{"compound": "Ru-Pt compound RuPt3", "space_group": "P4/mmm", "system": "(110) surface, 7.7 Å film", "method": "PET-MAD-S 1.6 (machine-learned potential)", "surface energy per unit area [J/m^2]": 2.20}
{"compound": "rhodium nickel boride Rh3NiB2", "space_group": "C2/m", "method": "PBEsol", "average DOS within approximately ±0.4 eV of the Fermi level [states/eV per atom]": 0.641, "G_VRH [GPa]": 62.02, "VRH-averaged elastic modulus E [GPa]": 171.9, "Poisson's ratio (Voigt–Reuss–Hill average)": 0.386, "isotropic aggregate V_P [km s⁻¹]": 5.863, "transverse acoustic velocity v_T in polycrystalline form [km s⁻¹]": 2.529}
{"compound": "Pb2ZrTiO6", "space_group": "R3m", "system": "Sb substituting for Pb (site 2 of 2), 1 in 8", "method": "PBEsol", "remark": "doubtful", "substitution energy [eV]": 1.73}
{"compound": "cesium potassium iodide CsK2I3", "space_group": "I4/mmm", "method": "r²SCAN", "a-axis lattice constant [Å]": 5.234, "c [Å]": 21.97, "theoretical density [g/cm³]": 3.267, "mean distance to the closest neighbouring atom [Å]": 3.568, "mean I–neighbor distance (6 nearest neighbors) [Å]": 3.688}
{"compound": "Si8Ge3Sn5", "space_group": "P1", "method": "B1WC", "calculated widest band gap in the vicinity of the Fermi level [eV]": 0.720, "calculated gap between the highest occupied and lowest unoccupied levels [eV]": 0.720}
{"compound": "Rh-Al compound Rh3Al4", "space_group": "R-3m", "system": "(0001) surface, 6.7 Å film", "method": "PBEsol", "workfunction [eV]": 4.33}
{"compound": "Ba2YO3F", "space_group": "P4/nmm", "method": "PBEsol", "volume [Å³ per atom]": 18.2}
{"compound": "MgCuAs", "space_group": "P3m1", "system": "neutral Cu vacancy (7-fold site), 54-atom cell, from the pure elements", "method": "PBEsol", "E_form [eV]": -0.58}
{"compound": "Ba-Cd-Bi compound Ba2CdBi2", "space_group": "Cmc21", "method": "MACE-MPA-0 (machine-learned potential)", "E_f [eV atom⁻¹]": -0.75}
{"compound": "Ba-Cd compound BaCd", "space_group": "Pm-3m", "system": "(110) surface, 14.7 Å film", "method": "PBEsol", "calculated E_g [eV]": 0.00}
{"compound": "NH4At", "space_group": "P-43m", "method": "HSE06", "calculated E_g [eV]": 3.23}
{"compound": "lanthanum oxide La4O", "space_group": "R-3m", "system": "Cl_O center, 1 in 7", "method": "PBEsol", "remark": "doubtful", "substitution energy [eV]": 2.37}
{"compound": "Rh-Pd compound RhPd2", "space_group": "I4/mmm", "method": "PBEsol", "average DOS within approximately ±0.4 eV of the Fermi level [states/eV per atom]": 1.641, "spin polarisation of the electronic states near the Fermi level [%]": -4.02, "highest spin magnetic moment among all atomic sites [μ_B]": 0.586}
{"compound": "Mg-Y compound Mg2Y3", "space_group": "P4/mmm", "system": "Y_i[0] center, 40-atom cell, Y-rich", "method": "r²SCAN", "E_form [eV]": 2.49}
{"compound": "MgPd4Zn2Ga", "space_group": "P4/mmm", "system": "neutral Ga vacancy, 32-atom cell", "method": "r2SCAN+SOC", "average DOS within approximately ±0.4 eV of the Fermi level [states/eV per atom]": 0.251}
{"compound": "mercury zinc sulfide HgZnS2", "space_group": "P-4m2", "method": "HSE06", "calculated widest band gap in the vicinity of the Fermi level [eV]": 1.538, "calculated gap between the highest occupied and lowest unoccupied levels [eV]": 1.538}